DFT results

Task: estimate the r2SCAN result for ordered Al$_{0.5}$In$_{0.5}$ [P4/mmm].
Answer: density of states within about 0.4 eV of the Fermi level 0.404 states/eV per atom

Q: What does PBEsol give for NiRuAl2 [Fm-3m]?
A: The density of states within about 0.4 eV of the Fermi level is 0.363 states/eV per atom, the shear modulus (Hill average) is 92.70 GPa, the Young's modulus (Hill average) is 240.2 GPa, the highest zone-centre vibration of the computed cell is 347.9 cm⁻¹, the energy of mixing from RuAl and NiAl in the Pm-3m structure is -26.45 meV/atom and the Poisson's ratio (Hill average) is 0.296.

Task: estimate the PBE result for ZrOs$_2$ [P6$_3$/mmc].
Answer: density of states within about 0.4 eV of the Fermi level 0.888 states/eV per atom

Task: estimate the PBE+D3 result for BaCd$_3$O$_4$ [Pm$\bar{3}$m] (remark: doubtful).
Answer: density of states within about 0.4 eV of the Fermi level 0.116 states/eV per atom

Task: estimate the PBE result for Y$_3$Cu$_2$Au [P$\bar{3}$m1].
Answer: density of states within about 0.4 eV of the Fermi level 0.707 states/eV per atom and energy of mixing from YCu and YAu in the Pm-3m structure 0.509 meV/atom

Q: What does LDA give for AlB2-type vanadium diboride [P6/mmm]?
A: The density of states within about 0.4 eV of the Fermi level is 0.384 states/eV per atom.

Task: estimate the PBE result for ordered Ta$_{0.5}$Nb$_{0.5}$Al$_3$ [Cmmm].
Answer: density of states within about 0.4 eV of the Fermi level 0.175 states/eV per atom, shear modulus (Hill average) 104.8 GPa, Young's modulus (Hill average) 247.8 GPa, energy of mixing from TaAl3 and NbAl3 in the I4/mmm structure -1.037 meV/atom, Poisson's ratio (Hill average) 0.182 and longitudinal speed of sound in a polycrystal 6.896 km/s

Task: estimate the PBEsol result for Y2ZnHg [Fm-3m] (remark: doubtful: the average over energy may be far from the value at the Fermi level itself, and can even change the other way).
Answer: density of states within about 0.4 eV of the Fermi level 0.935 states/eV per atom